[r2SCAN meta-GGA] AgO (silver(II) oxide) in P42/mmc, (100) surface: work function = 5.80 eV